KHf2SbS6 in C2/m, no. 12, temperature: 600, bands: hse06, carriers: electrons, doping: 21 / AMSET (r2SCAN's bands fitted to HSE06's, with spin-orbit coupling) / Seebeck coefficient with 10²¹ electrons per cm³ at 600 K by AMSET: -175 μV/K / peak power factor with electrons at 600 K by AMSET: 24.1 μW/(cm K²) / peak power factor with electrons at 600 K by AMSET along the best axis: 36.7 μW/(cm K²) / ratio of the best axis's peak power factor with electrons at 600 K by AMSET to the worst axis's at that doping: 15.1 / peak figure of merit with electrons at 600 K for an assumed lattice: 0.84